Compound, Functional, Remark, D-band centre of top-layer Co relative to the Fermi level [eV]
Co(0001) with a quarter monolayer of O, RPBE, the added element's arrangement is assumed, -1.46